DFT results

Task: estimate the r2SCAN+rVV10 result for a gain peak (mostly the antisymmetric C-H stretch of CH3 bonded to C) in the infrared difference spectrum (after less before, reacting groups only, field normal to the surface, 20 cm-1 line width) of the step N-H* + Si(nPr)(OMe)3 → N-Si(nPr)(OMe)2* + MeOH on β-Si3N4(0001) with 6.0 NH2 and 6.0 NH per nm² (1.5 nm² cell) (remark: not checked against measurements; the product may have lower forms).
Answer: infrared intensity gained (per cell, as that of one line of the same height) 46 km/mol

Task: estimate the r2SCAN+rVV10 result for a gain peak (mostly the antisymmetric C-H stretch of CH3 bonded to N; the lower in wavenumber of 2 such) in the infrared difference spectrum (after less before, reacting groups only, field normal to the surface, 20 cm-1 line width) of the step Zr-O-H* + Hf(NMe2)4 → Zr-O-Hf(NMe2)3* + HNMe2 (earlier: ZrCl4 binds at O-H and loses Cl as HCl, then H2O replaces the grafted group's Cl with OH, releasing HCl (three times)) on α-cristobalite SiO2(101) with 4.9 single silanols per nm² (1.6 nm² cell) (remark: not checked against measurements; the product may have lower forms).
Answer: infrared intensity gained (per cell, as that of one line of the same height) 55 km/mol

Task: estimate the r2SCAN+rVV10 result for a gain peak (mostly the wag of CH2 bonded to C and N) in the infrared difference spectrum (after less before, reacting groups only, field normal to the surface, 20 cm-1 line width) of the step Si-H* + Hf(NEtMe)4 → Si-Hf(NEtMe)3* + HNEtMe on H/Si0.5Ge0.5(100)-(2×1) with two H per dimer (one on each atom) (A_cell = 1.2 nm²) (remark: not checked against measurements; one random arrangement of the alloy; the product may have lower forms).
Answer: infrared intensity gained (per cell, as that of one line of the same height) 6.8 km/mol

Q: What does r2SCAN+rVV10 give for a gain peak (mostly the antisymmetric C-H stretch of CH3 bonded to Pt) in the infrared difference spectrum (after less before, reacting groups only, field normal to the surface, 20 cm-1 line width) of the step Pt(MeCp)Me3 → Pt(MeCp)Me2* + Me* on bare Mo(110) (1.1 nm² cell) (remark: not checked against measurements; other bonds also changed, which the equation doesn't show; the product may have lower forms)?
A: The infrared intensity gained (per cell, as that of one line of the same height) is 1.2 km/mol.

Task: estimate the r2SCAN+rVV10 result for a gain peak (mostly the symmetric Si-H stretch of SiH2 bonded to Cl and Ge) in the infrared difference spectrum (after less before, reacting groups only, field normal to the surface, 20 cm-1 line width) of the step SiH3Cl(g) → SiH2Cl* + H* (at neighbouring atoms of two dimers in one row (bare Si and bare Ge)) on clean, 2×1-reconstructed (001) face of silicon (A_cell = 2.4 nm²) (remark: not checked against measurements; the product may have lower forms).
Answer: infrared intensity gained (per cell, as that of one line of the same height) 15 km/mol

Q: What does r2SCAN+rVV10 give for a gain peak (mostly the antisymmetric deformation of CH3 bonded to N; the higher in wavenumber of 2 such) in the infrared difference spectrum (after less before, reacting groups only, field normal to the surface, 20 cm-1 line width) of the step Hf(NMe2)4 → Hf(NMe2)3* + NMe2* on bare GaN(10-10) (1.0 nm² cell) (remark: not checked against measurements; the product may have lower forms)?
A: The infrared intensity gained (per cell, as that of one line of the same height) is 11 km/mol.

Q: What does r2SCAN+rVV10 give for a gain peak (mostly the C-H stretch of CH2 bonded to C and three Ru) in the infrared difference spectrum (after less before, reacting groups only, field normal to the surface, 20 cm-1 line width) of the step ZnEt* → Zn* + Et* (earlier: ZnEt2 dissociates at its bond to Et) on bare Ru(0001) (1.0 nm² cell) (remark: not checked against measurements; the product may have lower forms)?
A: The infrared intensity gained (per cell, as that of one line of the same height) is 1.8 km/mol.

Task: estimate the r2SCAN+rVV10 result for a gain peak (mostly the antisymmetric deformation of CH3 bonded to C) in the infrared difference spectrum (after less before, reacting groups only, field normal to the surface, 20 cm-1 line width) of the step O-H* + Ru(EtCp)2 → O-Ru(EtCp)* + EtCpH on hydroxyl-terminated α-Al2O3(0001) (15.3 μ-OH/nm²) (A_cell = 1.4 nm²) (remark: not checked against measurements; the product may have lower forms).
Answer: infrared intensity gained (per cell, as that of one line of the same height) 8.2 km/mol

Q: What does r2SCAN+rVV10 give for a gain peak (mostly the symmetric C-H stretch of CH3 bonded to N) in the infrared difference spectrum (after less before, reacting groups only, field normal to the surface, 20 cm-1 line width) of the step S-H* + Hf(NMe2)4 → S-Hf(NMe2)3* + HNMe2 on dimerized Ge(100)-(2×1) slab with one Ge–SH and one Ge–H bond per dimer (all Ge–SH on the same side of the row) (A_cell = 1.3 nm²) (remark: not checked against measurements; the product may have lower forms)?
A: The infrared intensity gained (per cell, as that of one line of the same height) is 76 km/mol.